First-principles data

Within PBEsol on r²SCAN geometries, Ga migration by the vacancy mechanism in RuSi in Pm-3m (on Si's site, paired with a vacancy of Si, rich limits set by the pure elements or spontaneous vacancies, ignoring other compounds) (remark: the same calculation in r2SCAN missed its lab check; may not be converged with the cell's size; diffusion in real samples may be far faster) is found to have an activation energy of diffusion with equilibrium vacancies (Ru-rich) of 1.99 eV and an activation energy of diffusion with equilibrium vacancies (Si-rich) of 2.91 eV.

The band of the La-F stretch of F bonded to three La (mixed with the symmetric La-F stretch of F bonded to two La; antisymmetric La-F stretch of F bonded to three La; one mode per cell) on fluorinated hexagonal La2O3(0001), with 15.0 F per nm² (A_cell = 1.2 nm²) was studied in rev-vdW-DF2 (remark: such values missed their lab check in r2SCAN+rVV10; one of several forms of this termination; less sure, as it couples to atoms that were held), where its harmonic wavenumber equals 349 cm-1.